{"compound": "CaRhSb2", "space_group": "P4/nmm", "method": "DFT-PBEsol", "modulus of rigidity (Hill average) [GPa]": 33.84, "isotropic Young's modulus in the Voigt–Reuss–Hill (VRH) scheme [GPa]": 84.89, "elastic modulus C11 [GPa]": 109.9, "elastic modulus C12 [GPa]": 47.88, "elastic modulus C13 [GPa]": 34.47, "elastic modulus C33 [GPa]": 77.03}